S substituting for Al at the (211) twin boundary in θ-CuAl2, 1.36 solute atoms per nm² by PBEsol + Landauer transport (remark: the same calculation in r2SCAN missed its lab check on pure metals' clean boundaries; may include another fault beside the boundary; may not be converged) → segregation-induced change in GB specific resistance 0.138 fΩ m², resistance–area product (RA) 1.00 fΩ m², ⟨R⟩, average electron reflection probability 49.8 %, specific Landauer conductance (per unit area) 0.4957 ×10¹⁵ S/m²
a 4-atom In cluster on bare TiN(111), ending in Ti, lowest heaped or upright form by GGA-PBEsol (remark: the slab's magnetism may be an artefact) → closest In···In contact within the cluster 2.78 Å, distance to the nearest surface Ti atom 2.64 Å, sum of the Bader charges of the cluster atoms -1.31 e, net Hirshfeld spin moment of the cluster 0.0 μ_B, adhesion energy relative to the free cluster frozen in its supported geometry (positive = bound) 8.42 eV
a-InGaZnO₄ at a low density of 4.75 g/cm³, O atom (bonded to 2 In and 1 Zn at 1.83 to 2.20 Å), defect-free, quenched sample 8 by r2SCAN with semicore states (remark: such values missed their lab check; a learned potential made the glass) → ¹⁷O quadrupole coupling C_Q (eQV_zz/h) 4.10 MHz
gas-phase dissociation TeCl(OEt) → Te(OEt) + Cl by r2SCAN-D4//ωB97X-D3(BJ) (remark: not checked against measurements) → BDE(0 K) 2.77 eV